Calculated properties

Crystal	Symmetry	Functional	Result	experiment
SnGe20Si11	I-42m	DFT-r2SCAN	calculated density 4.42 g cm⁻³; formation energy with respect to competing phases 20 meV per atom; atomization energy per atom 4.11 eV per atom	-
ordered NiGe0.5Si0.5	P21/m	DFT-PBEsol	calculated density 7.26 g cm⁻³; formation energy with respect to competing phases 5 meV per atom; electronic density of states at the Fermi level N(EF) 0.28 per eV per atom	-
Sr2PaN3	C2/m	DFT-r2SCAN	calculated density 7.15 g cm⁻³; formation energy with respect to competing phases -110 meV per atom; atomization energy per atom 5.53 eV per atom	-
LiBe2InTe4	I-42m	r²SCAN+rVV10	calculated density 5.02 g cm⁻³; formation energy with respect to competing phases 45 meV per atom; atomization energy per atom 3.32 eV per atom	-
Sr8Zn4Ta3SbO20F4	P1	r²SCAN+rVV10	calculated density 6.51 g cm⁻³; formation energy with respect to competing phases 58 meV per atom; atomization energy per atom 5.71 eV per atom	-
CsNa2Ba2H5Br2	I4/mmm	DFT-r2SCAN	calculated density 3.82 g cm⁻³; formation energy with respect to competing phases 30 meV per atom; atomization energy per atom 2.76 eV per atom	-
Ag2Te	Fd-3m	r²SCAN+rVV10	calculated density 7.62 g cm⁻³; formation energy with respect to competing phases 165 meV per atom; atomization energy per atom 2.86 eV per atom; electronic density of states at the Fermi level N(EF) 0.15 per eV per atom	Ag2Te (III, hessite, monoclinic, P21/c): density 8.405 g/cm³ (298 K, natural mineral); Ag2Te (P21/c): cohesive energy 2.82 eV per atom (heats of formation)
Ti2ReNi2Ga	P-3m1	DFT-PBEsol	calculated density 9.83 g cm⁻³; formation energy with respect to competing phases 24 meV per atom; electronic density of states at the Fermi level N(EF) 0.39 per eV per atom	-
ordered FeAs0.25P0.75	Pm	DFT-r2SCAN	calculated density 6.79 g cm⁻³; formation energy with respect to competing phases 29 meV per atom; atomization energy per atom 4.30 eV per atom; electronic density of states at the Fermi level N(EF) 0.10 per eV per atom	-
FeRhB	Cmcm	DFT-r2SCAN	calculated density 9.13 g cm⁻³; atomization energy per atom 5.58 eV per atom; electronic density of states at the Fermi level N(EF) 0.588 per eV per atom	-
Nb11Pd	P4/mmm	DFT-r2SCAN	calculated density 8.82 g cm⁻³; atomization energy per atom 6.31 eV per atom; electronic density of states at the Fermi level N(EF) 0.90 per eV per atom	-
ThCr2Si2-type BaRu2As2	I4/mmm	DFT-r2SCAN	calculated density 7.56 g cm⁻³; atomization energy per atom 4.89 eV per atom; electronic density of states at the Fermi level N(EF) 0.338 per eV per atom	-
PrErS3	P21/m	DFT-r2SCAN	calculated density 5.80 g cm⁻³; formation energy with respect to competing phases -1 meV per atom	-
Li2HgZn2SnS6	P-4	DFT-r2SCAN	calculated density 4.18 g cm⁻³; formation energy with respect to competing phases 31 meV per atom; atomization energy per atom 3.17 eV per atom	-
RbBa3Sr4Ir4Ta4O24	P-43m	DFT-r2SCAN	calculated density 8.73 g cm⁻³; formation energy with respect to competing phases 32 meV per atom; atomization energy per atom 6.15 eV per atom; electronic density of states at the Fermi level N(EF) 0.28 per eV per atom	-
Ru4Zn2Si3	R-3m	DFT-r2SCAN	calculated density 8.33 g cm⁻³; formation energy with respect to competing phases 128 meV per atom; atomization energy per atom 5.07 eV per atom; electronic density of states at the Fermi level N(EF) 0.30 per eV per atom	-
ordered Zr0.5Ti0.5N	Fd-3m	DFT-r2SCAN	calculated density 6.43 g cm⁻³; formation energy with respect to competing phases 60 meV per atom; atomization energy per atom 6.88 eV per atom; electronic density of states at the Fermi level N(EF) 0.39 per eV per atom	-
BaSr11Fe8O24	P4mm	r²SCAN+U	calculated density 5.22 g cm⁻³; formation energy with respect to competing phases 3 meV per atom	-
KLaTeO5	Pnma	DFT-r2SCAN	calculated density 5.75 g cm⁻³; atomization energy per atom 4.81 eV per atom	-
BaHfS3	Pnma	DFT-r2SCAN	calculated density 5.55 g cm⁻³; formation energy with respect to competing phases -23 meV per atom; atomization energy per atom 5.59 eV per atom	-
TaW2Co2NiB3	P21/c	DFT-r2SCAN	calculated density 13.55 g cm⁻³; formation energy with respect to competing phases 0 meV per atom; atomization energy per atom 6.76 eV per atom; electronic density of states at the Fermi level N(EF) 0.23 per eV per atom	-
La4O4Te	I4/mmm	r²SCAN+D4	calculated density 5.71 g cm⁻³; formation energy with respect to competing phases 16 meV per atom; electronic density of states at the Fermi level N(EF) 0.27 per eV per atom	-
Zn2SiO4 phase II	-	r²SCAN+rVV10	calculated density 4.70 g cm⁻³; formation energy with respect to competing phases -19 meV per atom; atomization energy per atom 5.06 eV per atom	Zn2SiO4 (willemite, R-3): density 3.9 g/cm³
Be4BPS4	Pmn21	DFT-r2SCAN	calculated density 2.47 g cm⁻³; formation energy with respect to competing phases 76 meV per atom; atomization energy per atom 4.66 eV per atom	-
KTaN2	Pna21	DFT-r2SCAN	calculated density 5.56 g cm⁻³; formation energy with respect to competing phases -244 meV per atom; atomization energy per atom 5.72 eV per atom	-
ZnSiO2(OH)2	C2	r²SCAN+D4	calculated density 3.29 g cm⁻³; formation energy with respect to competing phases 74 meV per atom	-
Ho2ScHfB8	P6/mmm	DFT-PBEsol	calculated density 8.32 g cm⁻³; formation energy with respect to competing phases 4 meV per atom; electronic density of states at the Fermi level N(EF) 0.27 per eV per atom	-
Lu2ReAl3	P63/mmc	DFT-r2SCAN	calculated density 9.20 g cm⁻³; formation energy with respect to competing phases -28 meV per atom; atomization energy per atom 4.99 eV per atom; electronic density of states at the Fermi level N(EF) 0.48 per eV per atom	-
Ca2Hf7O16	P-31c	DFT-r2SCAN	calculated density 8.65 g cm⁻³; formation energy with respect to competing phases 3 meV per atom; atomization energy per atom 7.51 eV per atom	Ca2Hf7O16 (R-3): density 8.346 g/cm³ (powder)
ordered ZnTe0.8Se0.2	I-4	DFT-r2SCAN	calculated density 5.57 g cm⁻³; formation energy with respect to competing phases 9 meV per atom; atomization energy per atom 2.51 eV per atom	-
Hf3BOTe	Pmma	DFT-r2SCAN	calculated density 11.91 g cm⁻³; atomization energy per atom 6.36 eV per atom; electronic density of states at the Fermi level N(EF) 0.301 per eV per atom	-
Y2MgSiO6	P21/c	DFT-r2SCAN	calculated density 5.24 g cm⁻³; formation energy with respect to competing phases 63 meV per atom; atomization energy per atom 6.62 eV per atom	-